{"compound": "a-InGaZnO4", "system": "Ga atom (bonded to 4 O; 3.26 Å from the defect) at an O vacancy holding two H (charge +2; as one H on metal and a hydroxyl; the missing O was bonded to 3 In and 1 Zn; nearest metals In at 1.8 Å, Zn at 2.0 Å, In at 2.4 Å, In at 2.6 Å and Ga at 3.5 Å)", "method": "HSE06 on r²SCAN geometries", "remark": "such values missed their lab check; a learned potential made the glass; includes a lasting rearrangement of the glass", "quadrupole coupling C_Q of ⁷¹Ga [MHz]": 12.8}